Simulation summary

Formula	Method	Remark	Interfacial separation [Å]
Al(001) on VC(001) (rock salt structure)	r²SCAN+rVV10	-	1.80
interface between Sr(001) and HfC(110)	r²SCAN+rVV10	-	2.04
Sn(100) on ZrO2(001) (tetragonal zirconia structure)	r²SCAN+rVV10	-	2.52
interface between Pt(001) and HfSiO4(101)	r²SCAN+rVV10	-	2.17
interface between K(110) and TiO2-ended SrTiO3(001)	r²SCAN+rVV10	-	1.81
interface between In(101) and MgSiN2(010)	r²SCAN+rVV10	-	2.24
interface between Co(0001) and corundum-type In2O3(11−20)	r²SCAN+rVV10	-	1.51
Sn(100) on AlN(11−20) (wurtzite structure)	r²SCAN+rVV10	-	2.39
interface between Ba(110) and ZrO2-ended BaZrO3(001)	r²SCAN+rVV10	-	2.00
Rh(111) on Li2SiO3(100) (lithium metasilicate structure)	r²SCAN+rVV10	-	2.19
interface between CuPd(110) and LaInO3(010)	r²SCAN+rVV10	-	1.69
V(110) on Ta2O5(111) (B-type pentoxide structure)	r²SCAN+rVV10	-	1.08
interface between NiAl(110) and YF3(001)	r²SCAN+rVV10	-	1.97
interface between Nb(110) and SrO-ended SrTiO3(001)	r²SCAN+rVV10	-	2.37
interface between La(111) and Sc2Si2O7(111)	r²SCAN+rVV10	-	1.61
interface between TiAl(101) and CaF2(111)	r²SCAN+rVV10	-	1.99
interface between Pd(111) and Y2SiO5(001)	r²SCAN+rVV10	-	2.16
AgMg(110) on C(110) (diamond structure)	r²SCAN+rVV10	-	1.95
interface between Pt3Sn(111) and Zr-ended SrZrO3(010)	r²SCAN+rVV10	-	2.27
interface between Rh(111) and corundum-type Al2O3(11−20)	r²SCAN+rVV10	-	1.95
Sn(100) on Ca-ended CaSnO3(010) (orthorhombic perovskite structure)	r²SCAN+rVV10	-	2.63
interface between Ca(111) and bixbyite-type In2O3(110)	r²SCAN+rVV10	the interface didn't stay intact	-1.10
Cu(111) on PbWO4(101) (scheelite structure)	r²SCAN+rVV10	-	2.21
interface between Cu(111) and CeO2(111)	r²SCAN+rVV10	-	1.82
interface between Rh(111) and Zr-ended SrZrO3(101)	r²SCAN+rVV10	-	2.12
interface between Mo(110) and CaO(110)	r²SCAN+rVV10	-	2.27
interface between Ir(001) and rutile-type TiO2(100)	r²SCAN+rVV10	-	1.57
interface between Al(001) and corundum-type Al2O3(01−12)	r²SCAN+rVV10	-	2.09
interface between Pd(001) and Mg2SiO4(100)	r²SCAN+rVV10	-	2.03
interface between V(110) and polar orthorhombic hafnia-type HfO2(110)	r²SCAN+rVV10	-	1.24
interface between Cu3Au(111) and ZrSi2(001)	r²SCAN+rVV10	-	1.64
Pd(001) on Sr-ended SrSnO3(010) (orthorhombic perovskite structure)	r²SCAN+rVV10	-	2.34